DFT (r2SCAN) predicts that the V_N–S_N center in w-aluminum nitride (charge -2) (remark: such values missed their lab check) has a N 1s EB(defective) − EB(pristine) in the initial-state picture for an atom 4.5 Å from the defect centre of -0.63 eV.